r2SCAN+rVV10 run on MgCd2Se2S in Cmc21 finished: E_f = -1.01 eV atom⁻¹